Simulation summary

Q: What does RPBE on r2SCAN geometries give for vacancy-mediated vanadium diffusion in orthorhombic ZrSi₂ (Cmcm) (on Zr's site, paired with a vacancy of Zr, axes c < a < b) (remark: not checked against measurements; an upper bound; activation energies built on it missed their lab check)?
A: The diffusion barrier along [100] is 4.33 eV, the upper bound on the migration barrier within the (010) plane is 4.44 eV, the upper bound on the migration barrier for three-dimensional diffusion is 5.43 eV and the highest saddle-point energy for solute jumps, relative to the most stable solute–vacancy pair is 3.64 eV.

Task: estimate the optB86b-vdW on r2SCAN geometries result for vacancy-mediated Rh diffusion in orthorhombic TiSi₂ (Cmcm) (on Si's site, paired with a vacancy of Si, axes a < c < b) (remark: not checked against measurements; activation energies built on it missed their lab check).
Answer: migration barrier within the (010) plane 1.06 eV, upper bound on the migration barrier for three-dimensional diffusion 2.40 eV and highest saddle-point energy for solute jumps, relative to the most stable solute–vacancy pair 1.06 eV

Q: What does RPBE on r2SCAN geometries give for vacancy-mediated vanadium diffusion in tetragonal Ru₂Al₃ (I4/mmm) (on Ru's site, paired with a vacancy of Ru) (remark: not checked against measurements; an upper bound; activation energies built on it missed their lab check)?
A: The migration barrier within the (001) plane is 2.98 eV, the upper bound on the migration barrier for three-dimensional diffusion is 6.10 eV and the highest saddle-point energy for solute jumps, relative to the most stable solute–vacancy pair is 2.59 eV.

Task: estimate the r2SCAN meta-GGA result for Nb migration by the vacancy mechanism in RuTi (Pm-3m) (on Ti's site, paired with a vacancy of Ti) (remark: not checked against measurements; activation energies built on it missed their lab check).
Answer: activation energy for migration in three dimensions 3.08 eV and highest saddle-point energy for solute jumps, relative to the most stable solute–vacancy pair 3.08 eV

Q: What does DFT (PBEsol) give for migration of the N interstitial in θ-Al₂O₃ (path: the lowest for long-range travel along one line, charge -1) (remark: not checked against measurements)?
A: The migration barrier is 0.91 eV, the activation volume for migration (positive when the barrier increases with pressure) is -1.8 Å3, the strain derivative of the migration barrier for biaxial strain in the (001) plane (tensile positive) is 80 meV/% and the strain coefficient of the migration energy under uniaxial tension along [100] is 57 meV/%.

Task: estimate the PBEsol on r2SCAN geometries result for migration of the Re interstitial in orthorhombic Mo₂C (Pbcn) (axes a < c < b) (remark: not checked against measurements).
Answer: diffusion barrier along [001] 0.72 eV, activation energy for migration in three dimensions 1.01 eV, solution energy at the highest saddle point, relative to bulk Re 6.86 eV, E_int − E_min, with E_int for the true interstitial and E_min for the lowest-energy form, on a host site 0.15 eV and Em for the direct interstitial mechanism, solute never residing on a host site 0.57 eV

Q: What does r2SCAN meta-GGA give for migration of the Mn interstitial in tetragonal MoSi₂ (I4/mmm) (remark: not checked against measurements; a lower path may be missing)?
A: The migration barrier within the (001) plane is 2.02 eV.

Task: estimate the r2SCAN meta-GGA result for diffusion of the Ti vacancy along the coincidence interface of C54 TiSi2(001) with N-terminated wurtzite AlN(000-1) (matched at 4:9 surface cells, rotated by 0.1°, AlN strained by 2.5% and 1.9%, with a the shortest axis and c the longest) (remark: this method missed its lab check; an idealized interface).
Answer: migration energy barrier in the [110] direction 1.67 eV, in-plane diffusion barrier ⊥ [110] 1.67 eV, lowest-direction migration energy relative to bulk -2.18 eV and migration barrier in the easiest direction minus the bulk's, plus the segregation energy -4.23 eV